Relaxed structures from a DFT study of atomic Si adsorbed on Si-terminated tetragonal WSi2(112) precovered with 14.5 Si per nm²

They can include metastable forms and reference structures, such as a clean host or a free molecule. Learned potentials proposed many of the starting structures, and made any amorphous part.

A slab (Si79W24), relaxed in rev-vdW-DF2 with the first 48 atoms held:
103
Lattice="12.8777 0 0 -3.2607 9.6582 0 0 0 25" pbc="T T F"
Si 3.079 3.092 6
Si 9.518 3.092 6
Si -0.154 6.311 6
Si 6.285 6.311 6
Si 3.051 9.531 6
Si 9.49 9.531 6
Si 5.51 2.3 6.67
Si 11.949 2.3 6.67
Si 2.276 5.519 6.67
Si 8.715 5.519 6.67
Si -0.957 8.739 6.67
Si 5.482 8.739 6.67
W 1.479 1.485 7.322
W 7.918 1.485 7.322
W 4.685 4.705 7.322
W 11.124 4.705 7.322
W 1.451 7.924 7.322
W 7.89 7.924 7.322
Si 3.887 0.671 7.973
Si 10.326 0.671 7.973
Si 0.654 3.89 7.973
Si 7.093 3.89 7.973
Si 3.86 7.109 7.973
Si 10.299 7.109 7.973
Si 3.085 3.098 8.643
Si 9.524 3.098 8.643
Si -0.148 6.317 8.643
Si 6.29 6.317 8.643
Si 3.057 9.537 8.643
Si 9.496 9.537 8.643
W 5.493 2.283 9.294
W 11.932 2.283 9.294
W 2.26 5.503 9.294
W 8.699 5.503 9.294
W -0.973 8.722 9.294
W 5.465 8.722 9.294
Si 1.462 1.468 9.946
Si 7.901 1.468 9.946
Si 4.668 4.688 9.946
Si 11.107 4.688 9.946
Si 1.435 7.907 9.946
Si 7.874 7.907 9.946
Si 3.893 0.676 10.616
Si 10.332 0.676 10.616
Si 0.66 3.896 10.616
Si 7.099 3.896 10.616
Si 3.866 7.115 10.616
Si 10.304 7.115 10.616
W 9.49 9.532 11.236
W 3.083 3.089 11.326
W 9.519 3.087 11.258
W -0.162 6.324 11.277
W 6.282 6.318 11.334
W 3.036 9.519 11.306
Si 5.506 2.261 11.893
Si 11.931 2.284 11.917
Si 2.259 5.491 11.929
Si 8.715 5.51 11.886
Si -1.032 8.748 11.924
Si 5.478 8.712 11.919
Si 1.44 1.457 12.612
Si 4.679 4.702 12.626
Si 11.1 4.687 12.647
Si 7.958 8.005 12.563
Si 7.942 1.467 12.677
Si 1.42 7.925 12.682
W 10.369 0.703 13.236
W 0.648 3.914 13.221
W 7.139 3.877 13.17
W 3.857 0.705 13.295
W 3.841 7.109 13.307
W 10.311 7.107 13.265
Si 9.568 3.128 13.844
Si -0.236 6.246 13.817
Si 6.309 6.216 13.932
Si 3.085 9.52 13.872
Si 2.955 3.041 13.994
Si -0.468 1.83 14.459
Si 5.437 2.626 14.477
Si 8.701 5.512 14.476
Si -0.884 8.633 14.483
Si 5.404 9.035 14.488
Si 1.988 5.837 14.596
Si 8.715 8.728 14.837
Si -0.568 4.098 15.655
Si 4.755 5.969 15.707
Si 2.951 1.192 15.766
Si 9.576 1.487 15.782
Si 7.786 3.326 15.758
Si 10.805 6.097 15.829
Si 5.222 0.454 15.891
Si 7.145 7.21 16.046
Si 3.462 7.923 16.068
Si 3.796 3.785 16.17
Si 0.119 0.543 16.41
Si -0.697 7.932 16.721
Si 1.546 4.625 16.768
Si 5.75 2.534 16.946
Si 8.64 5.402 16.902
Si 1.455 6.922 16.906
Si 5.529 8.959 16.888
Si 11.481 2.261 17.008
Si 2.022 0.342 17.814

A slab (Si79W24), relaxed in rev-vdW-DF2 with the first 48 atoms held:
103
Lattice="12.8777 0 0 -3.2607 9.6582 0 0 0 25" pbc="T T F"
Si 3.079 3.092 6
Si 9.518 3.092 6
Si -0.154 6.311 6
Si 6.285 6.311 6
Si 3.051 9.531 6
Si 9.49 9.531 6
Si 5.51 2.3 6.67
Si 11.949 2.3 6.67
Si 2.276 5.519 6.67
Si 8.715 5.519 6.67
Si -0.957 8.739 6.67
Si 5.482 8.739 6.67
W 1.479 1.485 7.322
W 7.918 1.485 7.322
W 4.685 4.705 7.322
W 11.124 4.705 7.322
W 1.451 7.924 7.322
W 7.89 7.924 7.322
Si 3.887 0.671 7.973
Si 10.326 0.671 7.973
Si 0.654 3.89 7.973
Si 7.093 3.89 7.973
Si 3.86 7.109 7.973
Si 10.299 7.109 7.973
Si 3.085 3.098 8.643
Si 9.524 3.098 8.643
Si -0.148 6.317 8.643
Si 6.29 6.317 8.643
Si 3.057 9.537 8.643
Si 9.496 9.537 8.643
W 5.493 2.283 9.294
W 11.932 2.283 9.294
W 2.26 5.503 9.294
W 8.699 5.503 9.294
W -0.973 8.722 9.294
W 5.465 8.722 9.294
Si 1.462 1.468 9.946
Si 7.901 1.468 9.946
Si 4.668 4.688 9.946
Si 11.107 4.688 9.946
Si 1.435 7.907 9.946
Si 7.874 7.907 9.946
Si 3.893 0.676 10.616
Si 10.332 0.676 10.616
Si 0.66 3.896 10.616
Si 7.099 3.896 10.616
Si 3.866 7.115 10.616
Si 10.304 7.115 10.616
W 9.487 9.53 11.222
W 3.087 3.092 11.328
W 9.512 3.08 11.255
W -0.153 6.325 11.293
W 6.275 6.32 11.349
W 3.046 9.513 11.316
Si 5.508 2.264 11.901
Si 11.921 2.269 11.906
Si 2.249 5.507 11.925
Si 8.711 5.508 11.888
Si -1.024 8.745 11.932
Si 5.474 8.706 11.935
Si 1.431 1.46 12.583
Si 4.693 4.726 12.62
Si 11.105 4.668 12.629
Si 7.952 7.985 12.561
Si 7.951 1.476 12.681
Si 1.414 7.939 12.662
W 10.371 0.692 13.244
W 0.65 3.897 13.174
W 7.147 3.888 13.195
W 10.337 7.087 13.209
W 3.861 0.712 13.272
W 3.8 7.126 13.361
Si 9.583 3.111 13.851
Si -0.197 6.233 13.872
Si 3.052 9.609 13.892
Si 2.976 3.071 13.963
Si 6.29 6.201 14.056
Si -0.52 1.877 14.468
Si 5.43 2.638 14.497
Si 8.737 5.517 14.473
Si 5.395 8.989 14.497
Si 2.18 5.497 14.591
Si -0.943 8.606 14.552
Si 8.935 8.76 14.704
Si 2.671 1.293 15.614
Si -0.428 4.122 15.647
Si 9.758 1.423 15.823
Si 7.807 3.287 15.789
Si 10.793 6.016 15.78
Si 4.698 6.102 15.836
Si 2.793 8.052 15.866
Si 4.92 0.553 15.963
Si 7.463 7.295 15.986
Si 3.759 3.893 16.208
Si 0.501 0.517 16.303
Si 0.758 6.996 16.272
Si 5.822 8.867 16.8
Si 1.538 4.844 16.909
Si 8.681 5.354 16.926
Si -1.26 8.046 16.925
Si 11.751 2.226 16.983
Si 5.711 2.571 16.958
Si 4.103 7.48 17.744

A slab (Si79W24), relaxed in rev-vdW-DF2 with the first 48 atoms held:
103
Lattice="12.8777 0 0 -3.2607 9.6582 0 0 0 25" pbc="T T F"
Si 3.079 3.092 6
Si 9.518 3.092 6
Si -0.154 6.311 6
Si 6.285 6.311 6
Si 3.051 9.531 6
Si 9.49 9.531 6
Si 5.51 2.3 6.67
Si 11.949 2.3 6.67
Si 2.276 5.519 6.67
Si 8.715 5.519 6.67
Si -0.957 8.739 6.67
Si 5.482 8.739 6.67
W 1.479 1.485 7.322
W 7.918 1.485 7.322
W 4.685 4.705 7.322
W 11.124 4.705 7.322
W 1.451 7.924 7.322
W 7.89 7.924 7.322
Si 3.887 0.671 7.973
Si 10.326 0.671 7.973
Si 0.654 3.89 7.973
Si 7.093 3.89 7.973
Si 3.86 7.109 7.973
Si 10.299 7.109 7.973
Si 3.085 3.098 8.643
Si 9.524 3.098 8.643
Si -0.148 6.317 8.643
Si 6.29 6.317 8.643
Si 3.057 9.537 8.643
Si 9.496 9.537 8.643
W 5.493 2.283 9.294
W 11.932 2.283 9.294
W 2.26 5.503 9.294
W 8.699 5.503 9.294
W -0.973 8.722 9.294
W 5.465 8.722 9.294
Si 1.462 1.468 9.946
Si 7.901 1.468 9.946
Si 4.668 4.688 9.946
Si 11.107 4.688 9.946
Si 1.435 7.907 9.946
Si 7.874 7.907 9.946
Si 3.893 0.676 10.616
Si 10.332 0.676 10.616
Si 0.66 3.896 10.616
Si 7.099 3.896 10.616
Si 3.866 7.115 10.616
Si 10.304 7.115 10.616
W 9.493 9.533 11.233
W 3.082 3.083 11.343
W 9.515 3.085 11.266
W -0.154 6.327 11.299
W 6.281 6.319 11.332
W 3.038 9.514 11.321
Si 5.511 2.253 11.892
Si 11.925 2.29 11.899
Si 2.257 5.502 11.924
Si 8.722 5.5 11.878
Si -1.027 8.744 11.926
Si 5.465 8.716 11.915
Si 7.952 7.995 12.536
Si 1.431 1.457 12.618
Si 4.697 4.706 12.633
Si 11.11 4.687 12.647
Si 7.923 1.46 12.681
Si 1.441 7.933 12.684
W 10.365 0.701 13.218
W 0.639 3.927 13.217
W 7.147 3.873 13.184
W 10.305 7.088 13.229
W 3.875 0.692 13.327
W 3.856 7.106 13.335
Si 9.581 3.122 13.845
Si 6.352 6.247 13.906
Si -0.204 6.287 13.855
Si 2.981 3.129 13.967
Si 3.007 9.511 13.988
Si -0.488 1.806 14.416
Si 5.449 2.582 14.476
Si 8.7 5.524 14.48
Si -0.912 8.619 14.479
Si 5.393 9.068 14.481
Si 2.077 5.721 14.598
Si 8.794 8.757 14.716
Si 2.626 1.399 15.603
Si -0.453 4.108 15.675
Si 4.871 5.949 15.694
Si 9.686 1.456 15.777
Si 7.779 3.265 15.764
Si 10.765 6.036 15.822
Si 7.231 7.232 16.025
Si 4.771 0.428 16.105
Si 3.646 7.88 16.063
Si 3.817 3.842 16.194
Si 0.454 0.465 16.304
Si 1.631 4.739 16.822
Si -1.377 8.175 16.75
Si 5.677 2.484 16.92
Si 8.611 5.356 16.912
Si 5.645 8.951 16.896
Si 11.711 2.156 16.961
Si 1.707 7.01 17.055
Si 0.561 8.804 17.934

A slab (Si79W24), relaxed in rev-vdW-DF2 with the first 48 atoms held:
103
Lattice="12.8777 0 0 -3.2607 9.6582 0 0 0 25" pbc="T T F"
Si 3.079 3.092 6
Si 9.518 3.092 6
Si -0.154 6.311 6
Si 6.285 6.311 6
Si 3.051 9.531 6
Si 9.49 9.531 6
Si 5.51 2.3 6.67
Si 11.949 2.3 6.67
Si 2.276 5.519 6.67
Si 8.715 5.519 6.67
Si -0.957 8.739 6.67
Si 5.482 8.739 6.67
W 1.479 1.485 7.322
W 7.918 1.485 7.322
W 4.685 4.705 7.322
W 11.124 4.705 7.322
W 1.451 7.924 7.322
W 7.89 7.924 7.322
Si 3.887 0.671 7.973
Si 10.326 0.671 7.973
Si 0.654 3.89 7.973
Si 7.093 3.89 7.973
Si 3.86 7.109 7.973
Si 10.299 7.109 7.973
Si 3.085 3.098 8.643
Si 9.524 3.098 8.643
Si -0.148 6.317 8.643
Si 6.29 6.317 8.643
Si 3.057 9.537 8.643
Si 9.496 9.537 8.643
W 5.493 2.283 9.294
W 11.932 2.283 9.294
W 2.26 5.503 9.294
W 8.699 5.503 9.294
W -0.973 8.722 9.294
W 5.465 8.722 9.294
Si 1.462 1.468 9.946
Si 7.901 1.468 9.946
Si 4.668 4.688 9.946
Si 11.107 4.688 9.946
Si 1.435 7.907 9.946
Si 7.874 7.907 9.946
Si 3.893 0.676 10.616
Si 10.332 0.676 10.616
Si 0.66 3.896 10.616
Si 7.099 3.896 10.616
Si 3.866 7.115 10.616
Si 10.304 7.115 10.616
W 9.486 9.529 11.226
W 3.076 3.095 11.331
W 9.518 3.081 11.259
W -0.154 6.317 11.273
W 6.282 6.319 11.333
W 3.046 9.516 11.307
Si 5.506 2.277 11.895
Si 11.928 2.272 11.911
Si 2.257 5.5 11.916
Si 8.717 5.505 11.886
Si 5.474 8.711 11.922
Si -1.03 8.751 11.93
Si 1.441 1.458 12.621
Si 7.948 7.983 12.564
Si 7.943 1.476 12.679
Si 4.689 4.705 12.659
Si 11.112 4.671 12.651
Si 1.42 7.941 12.671
W 3.874 0.718 13.245
W 10.363 0.696 13.239
W 0.657 3.9 13.199
W 7.148 3.888 13.201
W 10.331 7.09 13.211
W 3.835 7.118 13.319
Si -0.179 6.251 13.819
Si 6.271 0.026 13.95
Si 9.581 3.117 13.853
Si 3.003 3.103 14.011
Si 6.312 6.236 13.989
Si -0.493 1.842 14.46
Si 5.479 2.519 14.504
Si 8.732 5.537 14.472
Si -0.755 8.53 14.505
Si 5.364 9.01 14.472
Si 2.15 5.614 14.556
Si 8.957 8.812 14.682
Si 2.805 1.209 15.635
Si -0.337 4.21 15.709
Si 2.957 7.937 15.653
Si 9.797 1.464 15.823
Si 7.822 3.309 15.815
Si 4.769 6.046 15.814
Si 10.809 6.05 15.799
Si 7.385 7.296 15.98
Si 0.609 0.445 16.33
Si 3.728 3.887 16.288
Si 4.923 0.315 16.425
Si 1.63 5.169 16.834
Si -1.146 8.064 16.822
Si 5.754 8.917 16.791
Si 11.866 2.2 16.929
Si 5.701 2.541 16.923
Si 8.674 5.401 16.918
Si 1.301 7.657 17.322
Si 4.055 7.421 17.734
